Simulation summary

ordered In0.25Ga0.75Se0.75S0.25 (Pm, monoclinic), 2D slab, 2 layers by r²SCAN+D3(BJ) → cleavage energy 0.28 J/m2
CrPd2O6 (C2/m), sheet, 2 layers by rVV10 → cleavage energy 0.47 J/m2
InGeTe (R-3m, rhombohedral), 2D slab, 2 layers by PBEsol+D3(BJ) → cleavage energy 0.56 J/m2
ordered PtSe1.5Te0.5 (P2/m, monoclinic), 2D slab, 1 layer by r²SCAN+rVV10 → cleavage energy 0.43 J/m2